Computed values

Crystal; Symmetry; System; Method; Result
Li12Al13O26; P1; -; r²SCAN; computed band gap 0.3 eV
LaCuGe; #194; -; r²SCAN; bulk modulus 83 GPa
ZnBe2Se3; #9; -; r²SCAN; "density 4.69 g/cm³; energy above competing phases 14 meV/atom; cohesive energy 3.67 eV/atom"
Ca2LaRu2O7; Cmc21; (100) surface; r²SCAN; adsorption energy of whole H2O in r2SCAN -1.09 eV
Ca18Mg5PtO24(001); #2; -; r²SCAN; surface energy 1.1 J/m²
TiIr7; Fm-3m; -; r²SCAN; net magnetic moment 0.0 μB per atom
Na6O(SeO4)2; Fm-3m; -; HSE06; computed least direct gap 3.27 eV
KBaSr8Cu9P9; #160; -; r²SCAN+rVV10; net magnetic moment 0.0 μB per atom